[the RPA on formation and cohesion (on r2SCAN's orbitals)] FeIr₄ (I4/m): cohesive energy in the random-phase approximation = 6.74 eV/atom, RPA-calculated E_form = -0.10 eV/atom